Simulation summary

According to rev-vdW-DF2, Pt3Se4Te2 (Cm) has a near-Fermi-level density of states (DOS, window half-width ≈ 0.2 eV) of 0.345 states/eV per atom.
According to WC, Ba2MgAg3Sn4 (P-4m2) has a near-Fermi-level density of states (DOS, window half-width ≈ 0.2 eV) of 0.445 states/eV per atom.
At the OFR2 level, Ge2Se6Te (C2/m) (-0.8% biaxial strain in the (010) plane) shows a near-Fermi-level density of states (DOS, window half-width ≈ 0.2 eV) of 0.158 states/eV per atom.
At the PBEsol level, cobalt hexafluorozirconate (CoZrF6) (I4/m) shows a near-Fermi-level density of states (DOS, window half-width ≈ 0.2 eV) of 0.933 states/eV per atom, a degree of spin polarisation around E_F of -100 % and a maximum atom-resolved spin moment of 2.698 μB.
At the TPSS level, Ni3In (Pm-3m) (+5.4% shear strain between [110] and [001]) shows a near-Fermi-level density of states (DOS, window half-width ≈ 0.2 eV) of 0.881 states/eV per atom, an average Fermi velocity of 2.568 10⁵ m/s, a degree of spin polarisation around E_F of -57.65 %, a maximum atom-resolved spin moment of 0.277 μB, a strain-induced change in total energy of 12.82 meV per atom and a τ of 6.021 GPa.
At the HSE06 level, cubic perovskite NbO3Sr shows a near-Fermi-level density of states (DOS, window half-width ≈ 0.2 eV) of 0.195 states/eV per atom.
At the HSEsol level, GePbPt5 (P4/mmm) shows a near-Fermi-level density of states (DOS, window half-width ≈ 0.2 eV) of 0.105 states/eV per atom, a G_VRH of 72.97 GPa, an E_VRH of 197.0 GPa, an elastic constant C11 of 300.2 GPa, an elastic constant C12 of 208.3 GPa and an elastic constant C13 of 163.5 GPa.
According to TM, HInS (P-6m2) (on the lattice of ScSH) has a near-Fermi-level density of states (DOS, window half-width ≈ 0.2 eV) of 0.267 states/eV per atom and an average Fermi velocity of 5.116 10⁵ m/s.
At the r2SCAN+rVV10 level, Mo2Nb3Ti2 (R-3m) (on the lattice of Nb3W2Mo2) shows a near-Fermi-level density of states (DOS, window half-width ≈ 0.2 eV) of 1.085 states/eV per atom.
At the optB86b-vdW+SOC level, BaNi2Si (P63/mmc) shows a near-Fermi-level density of states (DOS, window half-width ≈ 0.2 eV) of 0.756 states/eV per atom.
At the rSCAN level, SrMg6Al2 (P4/mmm) (+1.5% biaxial strain in the (001) plane, other dimensions held) (remark: doubtful) shows a near-Fermi-level density of states (DOS, window half-width ≈ 0.2 eV) of 0.355 states/eV per atom.
According to OFR2, CaCuO2 (P21/m) (at 2 GPa) has a near-Fermi-level density of states (DOS, window half-width ≈ 0.2 eV) of 0.236 states/eV per atom.